rev-vdW-DF2 gives the band of the O-H stretch of weakly hydrogen-bonded OH bonded to Si (the higher in wavenumber of 2 such; one mode per cell) at the reacting site after the step O-MoOCl3* + NH3 → O-MoOCl2(NH2)* + HCl (earlier: MoOCl4 binds at O-H and loses Cl as HCl) on alpha-cristobalite SiO2 (101) surface carrying 4.9 × 10¹⁴ single silanols/cm² (computational cell 1.6 nm² in area) (remark: not checked against measurements; the product may have lower forms) an out-of-plane IR intensity per cell of 2.9 km/mol.